First-principles data

We ran PBE on zinc-blende AsGa (F-43m, no. 216) (-4.5% biaxial strain in the (111) plane) and found that its energy relative to the unstrained structure is 49.52 meV/atom and its mean biaxial stress (tension positive) is -7.864 GPa. We ran PBEsol on Mg<sub>2</sub>N<sub>2</sub>Sr (P-3m1, no. 164) (-1.6% uniaxial strain along [11-20]) and found that its energy relative to the unstrained structure is 2.018 meV/atom and its uniaxial stress (tension positive) is -2.789 GPa.